PBEsol+D3 run on ordered In1.5Ga0.5O3 [#146], neutral In_Ga center, 40-site supercell, all Δμ = 0 relative to the elemental phases (remark: doubtful: it includes the strain energy of another functional's geometry) finished: defect formation energy = 0.94 eV
PET-OMAD-S (machine-learned potential) run on Ga3AsSb2 [#119], neutral Sb_Ga center (next to 4 Sb), 30-site supercell, all Δμ = 0 relative to the elemental phases finished: defect formation energy = 1.38 eV
PBEsol run on W2CSi [#194], neutral C_i center, 32-site supercell, all Δμ = 0 relative to the elemental phases (remark: doubtful: it includes the strain energy of another functional's geometry) finished: defect formation energy = 0.56 eV
MACE-MPA-0+D3(BJ) (machine-learned potential) run on InGa3Al2N6 [#8], neutral V_Al center (site 2 of 2), 36-site supercell, all Δμ = 0 relative to the elemental phases finished: defect formation energy = 8.66 eV
r²SCAN+rVV10 run on CsCl-type LaHg [Pm-3m], neutral Hg vacancy, 32-atom cell, Hg-rich (remark: doubtful: it includes the strain energy of another functional's geometry) finished: defect formation energy = 1.70 eV
r²SCAN run on InGaAl2O6 [#146], neutral In_Al center (site 2 of 2), 40-site supercell, all Δμ = 0 relative to the elemental phases finished: defect formation energy = 4.52 eV
PBEsol run on K4PtGeF12 [#164], neutral V_K center (site 2 of 2), 36-site supercell, all Δμ = 0 relative to the elemental phases finished: defect formation energy = 5.52 eV
r²SCAN+SOC run on TiTaSi4 [#38], neutral V_Ti center, 30-site supercell, all Δμ = 0 relative to the elemental phases (remark: doubtful: it includes the strain energy of another functional's geometry) finished: defect formation energy = 2.02 eV
PBE+D3(BJ) run on wurtzite ZnTe [P63mc], neutral Te vacancy, under +1% of biaxial strain in the (0001) plane, 36-atom cell, Zn-rich (remark: doubtful: it includes the strain energy of another functional's geometry) finished: defect formation energy = 2.61 eV
r²SCAN+rVV10 run on NaLiTaNbO6 [#146], neutral Li_i center, 40-site supercell, all Δμ = 0 relative to the elemental phases (remark: doubtful: it includes the strain energy of another functional's geometry) finished: defect formation energy = -0.53 eV
PBE+D3(BJ) run on ZrSnS2Se2 [#6], neutral Li_i center, 24-site supercell, all Δμ = 0 relative to the elemental phases finished: defect formation energy = -2.54 eV
MACE-MPA-0 (machine-learned potential) run on 4H-ZnS, neutral V_Zn center (site 2 of 2), sulfur-rich, 32 atoms/cell finished: defect formation energy = 2.04 eV
PBEsol run on GaAlSb2 [P3m1], neutral Ga vacancy (site 2 of 3), 36-atom cell, from the pure elements (remark: doubtful) finished: defect formation energy = 2.04 eV
PBEsol run on zinc-blende BeSe [F-43m], neutral Se interstitial, 54-atom cell, Se-rich (remark: doubtful) finished: defect formation energy = 4.26 eV
PBE run on Cd3SiO5 [#129], neutral V_Cd center (5-fold site), 36-site supercell, all Δμ = 0 relative to the elemental phases finished: defect formation energy = 4.92 eV
PET-OMAD-S (machine-learned potential) run on Sn2Si3C2Ge3 [#8], neutral V_Sn center (4-fold site), 30-site supercell, all Δμ = 0 relative to the elemental phases finished: defect formation energy = -0.84 eV
SevenNet-l3i5 (machine-learned potential) run on ordered Mg0.5Cd0.5Ag [#225], neutral V_Ag center, 32-site supercell, all Δμ = 0 relative to the elemental phases finished: defect formation energy = 0.48 eV
LDA run on ordered Ga0.5Al0.5N [#156], neutral Ga_i center, 36-site supercell, all Δμ = 0 relative to the elemental phases (remark: doubtful: it includes the strain energy of another functional's geometry) finished: defect formation energy = 8.89 eV
MACE-MPA-0 (machine-learned potential) run on In3NPAs [#156], neutral V_In center (next to 1 As and 3 P), 36-site supercell, all Δμ = 0 relative to the elemental phases finished: defect formation energy = 2.80 eV
PBEsol run on CuAu-ordered InGaSb2 [P-4m2], neutral F interstitial, 32-atom cell, from the pure elements finished: defect formation energy = -2.00 eV
PBEsol run on Ga2InN3 [#164], neutral O_i center, 24-site supercell, all Δμ = 0 relative to the elemental phases finished: defect formation energy = 1.05 eV
r²SCAN run on laurite (RuS2), neutral S_Ru center, ruthenium-rich, 24 atoms/cell finished: defect formation energy = 7.19 eV
PBE run on ordered Ge0.875Si0.125 [#38], neutral V_Si center, silicon-rich, 32 atoms/cell (remark: doubtful) finished: defect formation energy = 2.20 eV
PBEsol run on LiTi3S6 [#164], neutral Li_S center (site 3 of 3), 40-site supercell, all Δμ = 0 relative to the elemental phases (remark: doubtful: it includes the strain energy of another functional's geometry) finished: defect formation energy = 3.92 eV